First-principles data

PET-MAD (a learned potential) gives a (31-40) grain boundary in Ru with S in hole 1 a segregation energy per defect of -1.45 eV, a grain boundary excess energy of 0.996 J/m² and a GB excess volume of 0.486 Å.